{"compound": "F₅O₇V₄", "space_group": "P1", "method": "r2SCAN+U", "modulus of elasticity in shear [GPa]": 39.5, "Young's modulus E [GPa]": 78.0, "Poisson coefficient": -0.01, "crystallographic density Dx [g/cm³]": 3.45, "bulk modulus [GPa]": 17.0, "universal anisotropy index A^U": 3.1}
{"compound": "TiMo2AlC2", "space_group": "P63/mmc", "method": "r2SCAN meta-GGA", "modulus of elasticity in shear [GPa]": 139, "Young's modulus E [GPa]": 349, "Poisson coefficient": 0.25, "crystallographic density Dx [g/cm³]": 6.67, "bulk modulus [GPa]": 233, "universal anisotropy index A^U": 0.07}